| crystal | space group | case | theory | remark | result | observed |
|---|---|---|---|---|---|---|
| boron monoselenide | No. 42 | - | PET-MAD-S 1.6+D3(BJ) (machine-learned potential) | - | formation energy -0.21 eV/atom | - |
| KAgCl3 | No. 15 | - | r²SCAN | - | lattice constant a 15.70 Å; lattice constant b 4.284 Å; lattice constant c 9.865 Å | - |
| MoPd3(100) | No. 139 | 3.8 Å film | rev-vdW-DF2 | - | work function 5.27 eV | - |
| yttrium scandate(10-11) | No. 148 | 4.5 Å film | HSE06 | - | ionization energy 4.78 eV | - |
| cobalt(II) telluride | No. 129 | substitutional Br impurity at the Te site (Br_Te), 1 in 16 | MS1 | doubtful: it includes the strain energy of another functional's geometry | substitution energy 0.83 eV | - |
| hexagonal Mn3Ge | P63/mmc | - | LDA | - | density of states within about 0.4 eV of the Fermi level 1.419 states/eV per atom; spin polarisation near the Fermi level -8.77 %; largest spin moment on one atom 2.402 μB | ordered moment 2 μB (hexagonal, for Mn, neutron diffraction) |
| Ca2Hf3O8(100) | No. 12 | 10.5 Å film | HSE06 | - | electron affinity 0.63 eV | - |
| Ca2Zn3Al | No. 194 | substitutional Au impurity at the Zn site (Au_Zn), 1 in 18 | HSE06 | - | density of states within about 0.4 eV of the Fermi level 0.329 states/eV per atom | - |